titanium (0001)/tantalum monoboride (101) by r²SCAN+rVV10 (remark: this method failed its lab check) -> work of separation W_sep 4.97 J/m^2, metal–substrate work of adhesion W_a (not exceeding 2σ_metal) 4.81 J/m^2, wetting angle 0 degrees
I41/amd Mo2N(001) on Cmcm SnSe(010) by r²SCAN+rVV10 (remark: this method failed a lab check: work of separation) -> work of separation W_sep 1.54 J/m^2
orthorhombic nickel monosilicide (111) grown on hexagonal molybdenum ditelluride (0001) by r²SCAN+rVV10 (remark: this method failed a lab check: work of separation) -> work of separation W_sep 1.08 J/m^2
hexagonal molybdenum mononitride (11-20) grown on hexagonal chromium aluminum carbide (0001) by r²SCAN+rVV10 -> work of separation W_sep 4.67 J/m^2, minimum interfacial distance 2.02 angstrom, ΔΦ (MoN relative to Cr₂AlC) -0.70 eV
P63/mmc Pr(0001) on C2/m Zn2V2O7(021) by r²SCAN+rVV10 (remark: this method failed a lab check: work of separation) -> work of separation W_sep 2.99 J/m^2
tetragonal bismuth oxyfluoride (001) grown on monoclinic hafnium triselenide (001) by r²SCAN+rVV10 -> work of separation W_sep 0.35 J/m^2, minimum interfacial distance 3.34 angstrom, interface dipole potential 0.29 eV
cubic NdPt₂ (100) grown on tetragonal SrZnF₄ (001) by r²SCAN+rVV10 (remark: this method failed a lab check: work of separation) -> work of separation W_sep 1.78 J/m^2
P63/mcm Sc5Ge3(10-10) on Fm-3m Al(100) by r²SCAN+rVV10 -> work of separation W_sep 2.47 J/m^2, minimum interfacial distance 2.56 angstrom, ΔΦ (Sc₅Ge₃ relative to Al) -1.13 eV
tetragonal Pt₃Ge (112) grown on orthorhombic antimony trisulfide (100) by r²SCAN+rVV10 (remark: this method failed a lab check: work of separation) -> work of separation W_sep 1.17 J/m^2
nickel monoaluminide (110)/O-terminated PtCoO₂ (0001) by r²SCAN+rVV10 (remark: this method failed its lab check) -> work of separation W_sep 3.31 J/m^2, metal–substrate work of adhesion W_a (not exceeding 2σ_metal) 3.31 J/m^2, wetting angle 49 degrees
silver (111)/sodium tantalate (120) by r²SCAN+rVV10 (remark: this method failed a lab check: a work of adhesion's change between two substrates) -> work of separation W_sep 0.44 J/m^2, metal–substrate work of adhesion W_a (not exceeding 2σ_metal) 0.44 J/m^2, wetting angle 130 degrees
C2/m Ga2O3(100) on F-43m InAs(100) by r²SCAN+rVV10 -> work of separation W_sep 0.65 J/m^2, minimum interfacial distance 2.24 angstrom, interface dipole potential 0.15 eV
hexagonal cadmium sulfide (11-20) grown on monoclinic tantalum pentoxide (111) by r²SCAN+rVV10 -> work of separation W_sep 0.67 J/m^2, minimum interfacial distance 2.20 angstrom, interface dipole potential -0.15 eV
cubic aluminum phosphide (110) grown on monoclinic tantalum pentoxide (100) by r²SCAN+rVV10 -> work of separation W_sep 0.69 J/m^2, minimum interfacial distance 1.74 angstrom, interface dipole potential -0.21 eV
I-42d AgAlS2(101) on R3m GeTe(11-20) by r²SCAN+rVV10 -> work of separation W_sep 0.67 J/m^2, minimum interfacial distance 2.42 angstrom, interface dipole potential 0.30 eV
orthorhombic scandium monogermanide (001) grown on hexagonal AlTi₄N₃ (0001) by r²SCAN+rVV10 -> work of separation W_sep 3.36 J/m^2, minimum interfacial distance 2.59 angstrom, ΔΦ (ScGe relative to AlTi₄N₃) -1.14 eV
trigonal platinum diselenide (0001) grown on orthorhombic BaPd (010) by r²SCAN+rVV10 -> work of separation W_sep 0.99 J/m^2, minimum interfacial distance 3.17 angstrom, ΔΦ (PtSe₂ relative to BaPd) 2.81 eV
tetragonal barium tritelluride (001) grown on tetragonal Bi₂OS₂ (001) by r²SCAN+rVV10 -> work of separation W_sep 0.23 J/m^2, minimum interfacial distance 3.50 angstrom, interface dipole potential -0.19 eV
silver (001)/baddeleyite-structured zirconia (−111) by r²SCAN+rVV10 (remark: this method failed a lab check: a work of adhesion's change between two substrates) -> work of separation W_sep 0.77 J/m^2, metal–substrate work of adhesion W_a (not exceeding 2σ_metal) 0.77 J/m^2, wetting angle 114 degrees [experimental value: Ag on ZrO2: work of adhesion 0.43 J/m² (liquid metal)]
cubic nickel monoaluminide (110) grown on hexagonal Zr₅Si₃ (10-10) by r²SCAN+rVV10 -> work of separation W_sep 3.31 J/m^2, minimum interfacial distance 2.63 angstrom, ΔΦ (NiAl relative to Zr₅Si₃) 1.25 eV
tetragonal bismuth oxychloride (001) grown on hexagonal tungsten disulfide (0001) by r²SCAN+rVV10 -> work of separation W_sep 0.27 J/m^2, minimum interfacial distance 3.42 angstrom, interface dipole potential -0.08 eV
monoclinic indium niobate (010) grown on tetragonal Zr₃GeO₈ (001) by r²SCAN+rVV10 -> work of separation W_sep 2.37 J/m^2, minimum interfacial distance 2.22 angstrom, interface dipole potential -0.58 eV
hexagonal chromium aluminum carbide (0001) grown on monoclinic Cu₆Sn₅ (110) by r²SCAN+rVV10 -> work of separation W_sep 3.33 J/m^2, minimum interfacial distance 2.41 angstrom, ΔΦ (Cr₂AlC relative to Cu₆Sn₅) 0.32 eV
platinum (001)/K-terminated potassium magnesium fluoride (001) by r²SCAN+rVV10 (remark: this method failed a lab check: a work of adhesion's change between two substrates) -> work of separation W_sep 0.41 J/m^2, metal–substrate work of adhesion W_a (not exceeding 2σ_metal) 0.41 J/m^2, wetting angle 147 degrees
hexagonal hafnium (10-10) grown on tetragonal lanthanum oxytelluride (102) by r²SCAN+rVV10 (remark: this method failed a lab check: work of separation) -> work of separation W_sep 1.41 J/m^2
cubic niobium nitride (100) grown on cubic Cu₃Au (110) by r²SCAN+rVV10 -> work of separation W_sep 1.91 J/m^2, minimum interfacial distance 2.07 angstrom, ΔΦ (NbN relative to Cu₃Au) -1.42 eV
cubic TiIr₃ (100) grown on cubic lead selenide (100) by r²SCAN+rVV10 (remark: this method failed a lab check: work of separation) -> work of separation W_sep 2.73 J/m^2
cubic trichromium silicide (100) grown on tetragonal VNi₃ (001) by r²SCAN+rVV10 -> work of separation W_sep 4.95 J/m^2, minimum interfacial distance 2.23 angstrom, ΔΦ (Cr₃Si relative to VNi₃) 0.01 eV
cubic zinc gallate (110) grown on cubic silver phosphate (110) by r²SCAN+rVV10 -> work of separation W_sep 1.05 J/m^2, minimum interfacial distance 1.85 angstrom, interface dipole potential -0.25 eV
tetragonal zirconium dihydride (101) grown on cubic nickel (100) by r²SCAN+rVV10 -> work of separation W_sep 3.53 J/m^2, minimum interfacial distance 1.69 angstrom, ΔΦ (ZrH₂ relative to Ni) -1.31 eV
hexagonal NbAu₂ (11-20) grown on hexagonal yttrium disilicide (10-10) by r²SCAN+rVV10 -> work of separation W_sep 2.96 J/m^2, minimum interfacial distance 2.35 angstrom, ΔΦ (NbAu₂ relative to YSi₂) 0.66 eV
Cmcm ScGe2(010) on Pm-3n V3Si(110) by r²SCAN+rVV10 -> work of separation W_sep 4.54 J/m^2, minimum interfacial distance 2.42 angstrom, ΔΦ (ScGe₂ relative to V₃Si) 0.86 eV